DFT results

V_F^× in AuAgF6 (P312, No. 149) (24-site supercell) was studied in DFT (PBEsol), where its cell spin magnetic moment equals 1 μ_B and its maximum local spin moment equals 0.366 μ_B.
Within r²SCAN+rVV10, Ge_Ga in MAX-phase Ti2GaN (1 out of 8) is found to have a DOS within ~0.4 eV of EF of 0.412 states/eV per atom.